Computed values

Ga2GeMgO6 (space group R3, No. 146), keeping the MgGa2SnO6 lattice by DD-r2SCANH => calculated bandgap 5.36 eV
Li3AgIn2Cl6 (space group C2) by HSEsol => calculated bandgap 3.53 eV
half-Heusler BiCoHf by r2SCAN meta-GGA => calculated bandgap 1.11 eV
Nb4InSiC2 (space group P-6m2) by HISS => calculated bandgap 0.00 eV
CdTe4Zn3 (space group P-43m, No. 215) by TPSSh => calculated bandgap 1.79 eV
Ga3InS2SeTe (space group Cm, No. 8) by HSE06+D3(BJ) => calculated bandgap 1.37 eV
CMgTi2 (space group R-3m, No. 166) by HSEsol => calculated bandgap 0.00 eV
Cl4CsLi2Rb (space group Amm2, No. 38) by WC => calculated bandgap 5.13 eV
In5As2Sb3 (space group Imm2), -4.5% biaxial strain in the (001) plane, other dimensions held by DFT-LDA => calculated bandgap 0.00 eV; vs lab value: unstrained InAs0.4Sb0.6 (alloy, F-43m): optical gap 0.1 eV (298 K, approximate composition of gap minimum; may be raised by Moss-Burstein shift, optical absorption)
CdMg2Te6Zn3 (space group P3m1, No. 156) by r2SCAN0 => calculated bandgap 3.05 eV
MgRh5 (space group P-62m, No. 189), (0001) biaxial strain, ε = +2% by GGA-PBEsol => calculated bandgap 0.00 eV
beta-GaS (space group P63/mmc), -0.75% uniaxial strain along [0001] by HSE06+D3(BJ) => calculated bandgap 2.37 eV; vs lab value: unstrained GaS (P63/mmc): band gap 2.5 eV